First-principles data

## Na6Zn5Mo11N22 (space group P3m1)
r2SCAN+rVV10 results
remark: the magnetic order is undecided
net moment: 0.0 μB/atom

## scheelite strontium tungstate, (114) slab
r2SCAN results
surface energy: 0.7 J/m2

## ZrZn3 (space group Pm-3m)
PBEsol results
density: 7.44 g/cm³
energy above competing phases: 39 meV/atom
states at Fermi level: 0.66 per eV per atom

## La2Bi12O14(TeO3)4TeSe2 (space group Fmm2)
r2SCAN+rVV10 results
calculated band gap: 0.9 eV

## NiZn2Ga (space group P63/mmc)
r2SCAN results
phonon-limited resistivity at 300 K along the best direction: 6.36 μΩ cm

## LaZn2PN4 (space group I-42m)
r2SCAN results
shear modulus: 80 GPa
Young's modulus: 206 GPa

## YOsSi3 (space group I4mm)
PBEsol results
energy of formation: -0.7 eV/atom

## BaBe2As2 (space group I4/mmm)
r2SCAN+rVV10 results
density: 5.18 g/cm³
energy above competing phases: -82 meV/atom
cohesive energy: 4.02 eV/atom

## Cd3Ga2Si2As4S4 (space group P-4)
TASK results
calculated excess of the least direct gap over the band gap in TASK: 0.00 eV

## oxygen difluoride (space group Imm2), (101) slab
r2SCAN+rVV10 results
surface energy: 0.1 J/m2

## Ti4NbN5 (space group C2/m)
r2SCAN results
energy of formation: -1.8 eV/atom

## Y2MnCo3 (space group R-3m), (01-12) slab
r2SCAN results
surface energy: 1.5 J/m2

## GaAlP2 (space group I-42d)
r2SCAN results
density: 3.23 g/cm³
energy above competing phases: 3 meV/atom
cohesive energy: 3.94 eV/atom

## Na2SbBr5 (space group P-1)
r2SCAN+rVV10 results
net moment: 0.0 μB/atom

## CdZnS2 (space group R3m)
HSE06+D3 results
volume: 22 Å³/atom

## CdNiPtO4 (space group P4122), temperature: 300, grain: 50, mass of: Pt, mass: 58.7
Boltzmann equation in r2SCAN+U, with Pt's mass set to 58.7 results
mean width of the phonons, as a share of their frequency, at 300 K by the Boltzmann equation in r2SCAN+U, with one element's mass changed: 1.07 %
share of the lattice thermal conductivity that is tunnelling between modes at 300 K by the Boltzmann equation in r2SCAN+U, with one element's mass changed: 2.48 %
share of the heat-carrying phonons' scattering that is by four-phonon collisions at 300 K by the Boltzmann equation in r2SCAN+U, with one element's mass changed: 3.9 %
free path beyond which half of the heat is carried at 300 K by the Boltzmann equation in r2SCAN+U, with one element's mass changed: 145.2 nm

## Cu2NiMnO4 (space group C2/c)
r2SCAN results
shear modulus: 57 GPa
Young's modulus: 154 GPa

## Mg3VO2N2 (space group R-3m)
r2SCAN results
width of the clear window above the lowest plasmon: 0.29 eV
width of the hyperbolic range of photon energy: 0.09 eV
chroma C*: 13
lightness L*: 50
redness a*: 2
yellowness b*: -13

## NaCoGe2O6 (space group Cm)
r2SCAN results
net moment: 0.0 μB/atom

## SrPb4SeS4 (space group I4/m)
HSE06 results
calculated band gap: 1.6 eV

## NaSrCaAu2 (space group P42/mnm)
r2SCAN results
volume: 28 Å³/atom

## Zr2As3Se7 (space group P21/m), no spin
rev-vdW-DF2 results
density: 5.37 g/cm³
states at Fermi level: 0.373 per eV per atom

## GeWO4 (space group P213), temperature: 600, bands: hse06, carriers: holes, doping: 19
strained cells' stresses (r2SCAN+U) results
longitudinal modulus, as AMSET was given it: 31 GPa

## ScGa2Al3O9 (space group P63cm), temperature: 300
Boltzmann equation in PET-MAD, on a structure that the potential relaxed and DFT didn't results
share of the lattice thermal conductivity that is tunnelling between modes at 300 K by the Boltzmann equation in a learned potential: 11.36 %
share of the heat-carrying phonons' scattering that is by four-phonon collisions at 300 K by the Boltzmann equation in a learned potential: 3.9 %
free path beyond which half of the heat is carried at 300 K by the Boltzmann equation in a learned potential: 31.1 nm
lattice thermal conductivity along a at 300 K by the Boltzmann equation in a learned potential: 7.40 W/(m K)
lattice thermal conductivity along b at 300 K by the Boltzmann equation in a learned potential: 7.40 W/(m K)
lattice thermal conductivity along c at 300 K by the Boltzmann equation in a learned potential: 9.28 W/(m K)